DFT results

LDA run on monoclinic (P21/c) HfO2 with Y on 6.25% of the cation sites, Si on 3.12% of the cation sites and compensating vacancies on 1.56% of the O sites, stress-free, one quasi-random Hf29Y2SiO63 cell finished: tr(ε^S)/3 (static, relative) = 17.3, lowest principal static dielectric constant at constant strain = 14.7, ε_2^S (static, ε_1^S ≤ ε_2^S ≤ ε_3^S, principal values) = 17.4, maximum principal value of the clamped static dielectric tensor (constant strain) = 19.8
HSE06 run on adatom of H on free-standing monolayer WS2 (2H) under 4% biaxial tension (remark: the same atoms are lower as another defect; such sites, shapes and spins missed their lab check) finished: H atom height h relative to the outer atomic plane of the sheet at charge -1 = 1.09 Å, Bader partial charge on the H atom, cell charge -1 = -0.05 e
r2SCAN + a Boltzmann size-effect model run on CaCu5-type SrCu5 (P6/mmm), (11-20) top surface, current along [0001], single crystal with fully diffuse surfaces (remark: not checked against measurements; its bulk resistivity comes from a calculation that missed its lab check) finished: line resistivity at 295 K (5 nm CD, aspect ratio 1) = 17.3 μΩ·cm, line resistivity at 295 K (10 nm CD, aspect ratio 1) = 11.9 μΩ·cm, line resistivity at 295 K (20 nm CD, aspect ratio 1) = 9.23 μΩ·cm
PBEsol run on CoSi₂ (cobalt disilicide) (Fm-3m, cubic), randomly distributed P_Si substitutional defects, 5.8 defects per 100 lattice sites, i.e. 9% of the Si sublattice finished: root mean square deviation (RMSD) of atomic positions from the lattice sites = 0.05 Å, largest principal strain against the perfect crystal at equal volume (in any cell, uncertain by up to 2 points) = 0.3 %
rev-vdW-DF2 run on decomposition of adsorbed CH₂CCC to adsorbed CH₂C and adsorbed C2 on Ni/Si-terminated NiSi(111) (remark: the surface itself rearranges; the barrier may be far too high, as the path may not begin at the reactant's lowest pose) finished: C–C separation in the transition state of the bond undergoing scission = 2.08 Å, rigid-slab imaginary frequency at the first-order saddle point, given as a positive number = 321 cm-1, net Bader charge of the adsorbate at the transition state = -2.82 e, zero-point energy contribution to the forward activation barrier = -0.12 eV
HSE06 (relaxed in HSE06) run on one excess H2O in molecular or dissociated (2 OH) form in a-InGaZnO₄ with its density lowered to 5.53 g/cm³, at a site beside a void where it rests at charge 0 as two hydroxyls, with O bonded to In at 2.14 Å, In at 2.21 Å, In at 2.26 Å, and O bonded to In at 2.14 Å, In at 2.20 Å, Fermi level at the conduction band minimum, against water vapour (remark: a learned potential made the glass; not checked against measurements, and a related check on crystals missed; without dispersion; one site in one model) finished: defect formation energy, q = 0 = -1.29 eV
rev-vdW-DF2 run on adsorbed CH₃CH₂NHCH₃ on Ir(111) (remark: this method missed its lab check) finished: E_ad (negative = bound) = -1.57 eV, ΔE_f (vs. CH₄(g), NH₃(g), H₂(g)) = 0.87 eV
r2SCAN run on one added water molecule (whole or as two hydroxyls) in amorphous In-Ga-Zn oxide (In:Ga:Zn = 3:1:1), at a site beside a void where it rests at charge 0 as two hydroxyls, with O bonded to Ga at 1.89 Å, In at 2.23 Å, and O bonded to Ga at 1.97 Å, In at 2.23 Å (remark: a learned potential made the glass; not checked against measurements, and a related check on crystals missed; one site in one model) finished: energy of two hydroxyls relative to the intact molecule = -0.19 eV
transition-state theory on r2SCAN-D4//PBE0-D3(BJ) run on the gas-phase reaction Sn(OiPr)4 + H2O → Sn(OH)(OiPr)3 + iPrOH (remark: not checked against measurements; the saddle lies below the separated products; the reactants first form a complex; the barrier from the reactants' complex may be much higher) finished: base-10 logarithm of the per-molecule reaction rate in s⁻¹ at 200 °C and p(co-reactant) = 100 Pa = 4.9, base-10 logarithm of the per-molecule reaction rate in s⁻¹ at 300 °C and p(co-reactant) = 100 Pa = 4.5, base-10 logarithm of the per-molecule reaction rate in s⁻¹ at 400 °C and p(co-reactant) = 100 Pa = 4.3
B3LYP-D4/C-PCM run on intermediate in the aqueous oxidation of the Si-H bond of SiH2F-H by peracetic acid, 3 further explicit waters, etchant at 1 mol/L, multistep oxidation; at this point: adduct finished: Si–H distance to the leaving group = 1.486 Å, length of the new Si-O bond = 1.983 Å, new bond–leaving group bond angle = 80 °
DD-r2SCAN run on β-gallium oxide, substitutional N impurity at the O site (NO), ground-state structure at each charge state q (remark: the supercell may bias an open shell's anisotropy; not checked against measurements) finished: minimum principal component of the elastic dipole tensor for q = 0 (positive = expansive) = 0.5 eV, middle principal value of the elastic dipole tensor P_ij at q = 0 (positive = expands the crystal) = 3.3 eV, highest principal component of the elastic dipole tensor, P_max (charge state 0, positive for expansion of the host) = 4.1 eV
CCSD(T) with measured sublimation enthalpies run on reaction MoO2I2(g) + H2(g) → Mo(s) + O2(g) + 2 HI(g) finished: enthalpy change of the reaction at 298 K = 4.57 eV
transition-state theory on rev-vdW-DF2//r2SCAN+rVV10 (no better than guessing on published processes) run on uncovered TiC(100) compared with amorphous SiO₂ having an OH density of 4.1 nm⁻², initial uptake of MoCl5 with no inhibitor, precursor supplied at 10 Pa (remark: this method missed its lab check on sticking probabilities; first steps on ideal surfaces, not a film's selectivity; one patch of a glass that a learned potential made; the slab has a lower form; this approach missed its lab check on selectivity; uptake on SiO2 may be too low; uptake on TiC(100) may be too high) finished: log10 of the uptake rate ratio, TiC(100) versus SiO₂, 250 °C = 2, log10 of the uptake rate ratio, TiC(100) versus SiO₂, 400 °C = 2.5, log10 of the uptake rate ratio, TiC(100) versus SiO₂, 550 °C = 2.8
r2SCAN+rVV10 run on Hf(OMe)4 adsorbed on amorphous SiO2 with 4.1 Si-CH3 per nm², molecular adsorbate, areal density 0.69 nm⁻² (remark: one small patch, and a learned potential made the glass) finished: Q_Bader(adsorbate), net = -0.03 e, vacuum-level change caused by the adsorbate = -0.48 eV
r2SCAN+rVV10 run on TaF₅ on clean RuAl(110), molecular adsorbate, areal density 1.00 nm⁻² finished: deformation energy of the surface = 0.20 eV, deformation energy of the adsorbate = 2.35 eV, interaction energy between the deformed adsorbate and the deformed surface = -4.29 eV, nonlocal correlation contribution to the adsorption energy (dispersion) = -0.45 eV, adsorption-induced change in zero-point energy = 0.00 eV, highest harmonic wavenumber of the adsorbate = 656 cm-1
B3LYP-D4/C-PCM run on intermediate in the aqueous oxidation of the Si-Si bond of Si(SiH3)(SnH3)(OH)-SiH3 (a cluster model of SiGeSn) by peracetic acid, 3 further explicit waters, etchant at 1 mol/L, multistep oxidation; at this point: adduct finished: length of the Si–Si bond to the leaving group = 2.337 Å